clean (0001) surface of cobalt, surface Co atom (bonded to 9 Co, and to O of the adsorbate; level with the adsorbate-free surface's top heavy atom; one of 3 alike) beside reacted SOCl2 (split into S (on Co), O (on Co) and 2 × Cl (on Co)), at a coverage of 1.19/nm² by PBEsol ΔSCF on r2SCAN+rVV10 geometries (remark: its calibration, in a metal, may not carry over; other products may be lower; about the mean of a spin-split line) => Co 2p3/2 binding energy (referenced to the Fermi level, calibrated to one measured line) 778.36 eV